First-principles data

Crystal  Space group  System  Theory  Result
disilicon dinitride oxide (Si2N2O)  -  O primary knock-on atom (PKA), sinoite phase, lattice parameters c < b < a, knock-on atom bound to 2 Si, supercell of 200 atoms at 0 K, launched roughly 3° from [0-10] and 100° from head-on toward a bonded neighbour  r²SCAN molecular dynamics  maximum PKA displacement at a recoil energy of 11.9 eV 2.28 Å; maximum PKA displacement at a recoil energy of 13.1 eV 3.69 Å; maximum PKA displacement at a recoil energy of 14.3 eV 4.36 Å
SiGe  F-43m, No. 216  Ge primary knock-on atom (PKA), PKA coordinated by 4 Si, 144-atom supercell, 0 K, recoil direction [0.17 -1 0.01], 48° from the direction to a bonded neighbor, impact parameter 1.6 Å with the Si atom 4.3 Å ahead  r²SCAN molecular dynamics  maximum PKA displacement at a recoil energy of 18.8 eV 5.69 Å; maximum PKA displacement at a recoil energy of 20.6 eV 6.13 Å
alumina (Al2O3)  -  O primary knock-on atom (PKA), corundum phase, site bonded to 4 aluminum atoms, 190-atom box at 0 K, knock-on in the [-0.57 1 -0.43 -0.25] direction, 48° from head-on with a bonded neighbor, initial line of flight missing the oxygen atom 4.5 Å ahead by 1.1 Å  r²SCAN molecular dynamics  maximum PKA displacement at a recoil energy of 32.6 eV 4.47 Å; maximum PKA displacement at a recoil energy of 35.7 eV 4.75 Å
silicon nitride (Si3N4)  -  Si primary knock-on atom (PKA), β-Si3N4 type, site 4-fold coordinated by N, 182-atom simulation cell at 0 K, initial velocity along [-0.11 -0.13 0.24 1], 23° from head-on with a bonded atom, N lying 1.6 Å along the initial line of flight and 0.7 Å off it  r²SCAN molecular dynamics  maximum PKA displacement at a recoil energy of 42.8 eV 2.30 Å; maximum PKA displacement at a recoil energy of 51.4 eV 2.53 Å; maximum PKA displacement at a recoil energy of 56.3 eV 2.64 Å; maximum PKA displacement at a recoil energy of 61.6 eV 2.74 Å
germanium (Ge)  Fd-3m, No. 227  Ge primary knock-on atom (PKA), primary knock-on atom with 4 bonds to germanium, 0 K simulation cell of 144 atoms, launched roughly 3° off [-1-1-1] and 69° from head-on toward a bonded neighbor, launch line passing 2.1 Å from the germanium atom 4.2 Å ahead  r²SCAN molecular dynamics  maximum PKA displacement at a recoil energy of 6.91 eV 2.66 Å; maximum PKA displacement at a recoil energy of 8.29 eV 3.15 Å; maximum PKA displacement at a recoil energy of 9.09 eV 3.46 Å; maximum PKA displacement at a recoil energy of 9.95 eV 5.38 Å
aluminum nitride (AlN)  P6_3mc, No. 186  N primary knock-on atom (PKA), wurtzite, PKA bonded to 4 Al, 192-atom supercell at 0 K, recoil direction [-0.37 1 -0.63 0.32], 20° from the direction to a bonded neighbor, impact parameter 0.7 Å with the Al atom 1.8 Å ahead  r²SCAN molecular dynamics  maximum PKA displacement at a recoil energy of 39.1 eV 3.14 Å; maximum PKA displacement at a recoil energy of 42.8 eV 3.21 Å
GaAs  F-43m  recoiling As atom, bonded to 4 Ga, 144-atom cell at 0 K, kicked along [-0.08 -1 -0.75], 33° from pointing at a bonded neighbour, on a line that passes 0.6 Å from the As atom 4.0 Å ahead  r²SCAN molecular dynamics  maximum PKA displacement at a recoil energy of 6.91 eV 1.56 Å; maximum PKA displacement at a recoil energy of 9.95 eV 2.11 Å; maximum PKA displacement at a recoil energy of 11.9 eV 2.46 Å; maximum PKA displacement at a recoil energy of 14.3 eV 2.91 Å; maximum PKA displacement at a recoil energy of 17.2 eV 3.53 Å; maximum PKA displacement at a recoil energy of 20.6 eV 4.84 Å
silicon carbide (SiC)  F-43m, No. 216  C primary knock-on atom (PKA), T = 0 K, N = 184 atoms, CN = 4 (Si), PKA direction [-0.08 -1 -0.75], 33° off the PKA→Si bond vector, impact parameter b = 0.5 Å to C 3.0 Å ahead  r²SCAN molecular dynamics  maximum PKA displacement at a recoil energy of 29.7 eV 3.91 Å; maximum PKA displacement at a recoil energy of 32.6 eV 4.11 Å; maximum PKA displacement at a recoil energy of 35.7 eV 5.48 Å
silicon (Si)  Fd-3m, No. 227  Si primary knock-on atom (PKA), primary knock-on atom with 4 bonds to silicon, 0 K simulation cell of 144 atoms, launched roughly 3° off [-2-1-1] and 59° from head-on toward a bonded neighbor, launch line passing 0.8 Å from the silicon atom 4.4 Å ahead  r²SCAN molecular dynamics  maximum PKA displacement at a recoil energy of 6.91 eV 2.18 Å; maximum PKA displacement at a recoil energy of 8.29 eV 2.54 Å; maximum PKA displacement at a recoil energy of 9.95 eV 2.98 Å; maximum PKA displacement at a recoil energy of 10.9 eV 3.28 Å; maximum PKA displacement at a recoil energy of 11.9 eV 4.92 Å
carbon (C)  Fd-3m, No. 227  C primary knock-on atom (PKA), PKA coordinated by 4 C, 184-atom supercell, 0 K, recoil direction [-1 0.19 0], 47° from the direction to a bonded neighbor, impact parameter 0.7 Å with the C atom 3.5 Å ahead  r²SCAN molecular dynamics  maximum PKA displacement at a recoil energy of 11.9 eV 0.85 Å; maximum PKA displacement at a recoil energy of 17.2 eV 1.16 Å; maximum PKA displacement at a recoil energy of 20.6 eV 1.48 Å; maximum PKA displacement at a recoil energy of 24.8 eV 1.78 Å; maximum PKA displacement at a recoil energy of 29.7 eV 1.98 Å; maximum PKA displacement at a recoil energy of 32.6 eV 2.10 Å
hafnium oxide (HfO2)  -  O primary knock-on atom (PKA), monoclinic baddeleyite lattice (a < b < c, β = 99°), recoil atom with 4-fold Hf coordination, simulation box of 192 atoms at 0 K, initial velocity roughly 3° from [-100] and 43° from the vector to a bonded neighbor, along a line passing 1.2 Å from the O atom 2.2 Å in front  r²SCAN molecular dynamics  maximum PKA displacement at a recoil energy of 11.9 eV 1.68 Å; maximum PKA displacement at a recoil energy of 14.3 eV 1.99 Å; maximum PKA displacement at a recoil energy of 17.2 eV 2.44 Å; maximum PKA displacement at a recoil energy of 18.8 eV 2.92 Å
magnesium oxide (MgO)  Fm-3m, No. 225  Mg primary knock-on atom (PKA), primary knock-on atom with 6 bonds to oxygen, 0 K simulation cell of 184 atoms, launched roughly 3° off [211] and 37° from head-on toward a bonded neighbor, launch line passing 1.1 Å from the oxygen atom 3.5 Å ahead  r²SCAN molecular dynamics  maximum PKA displacement at a recoil energy of 11.9 eV 1.63 Å; maximum PKA displacement at a recoil energy of 14.3 eV 1.81 Å; maximum PKA displacement at a recoil energy of 17.2 eV 1.97 Å; maximum PKA displacement at a recoil energy of 20.6 eV 2.10 Å; maximum PKA displacement at a recoil energy of 24.8 eV 2.24 Å; maximum PKA displacement at a recoil energy of 29.7 eV 2.37 Å